First-principles data

formula & symmetry & case & functional & result \\
\hline
α-SnS & Pnma & interstitial Sn (Sn(i)) & r2SCAN+rVV10 with HSE06 band edges & transition level ε(3+/4+) measured from the VBM 0.11 eV; transition level ε(3+/4+) measured down from the CBM 1.07 eV; transition level ε(2+/3+) measured from the VBM 0.16 eV; transition level ε(2+/3+) measured down from the CBM 1.02 eV; transition level ε(0/2+) measured from the VBM 0.74 eV; transition level ε(0/2+) measured down from the CBM 0.44 eV \\
K4B10O15(OH)4 & C2/c & (110) facet, half a layer of O termination above H, O (out of B2O5), B (out of KB2OH), O (out of 3 O), half a layer of B, 2 O (out of 3 O), KBOH (out of KB2OH), B2O4 (out of B2O5), BH, B, half a layer of O and K2BO3, from the bulk band edges & DFT (r2SCAN) & VBM depth below vacuum 7.6 eV \\